Calculated properties

[DFT-r2SCAN] Rb2GeAs2 in Ibam: average volume per atom = 33.8 Å3/atom
[TM] Y2BiO2 in I4/mmm: average volume per atom = 19.9 Å3/atom
[MACE-MPA-0 (machine-learned potential)] Ba4SnGe3O12 in P1: average volume per atom = 18.2 Å3/atom
[HSE12s] W3VCN in Imm2, biaxial ε∥ = +1.5%, (010) plane: average volume per atom = 11.8 Å3/atom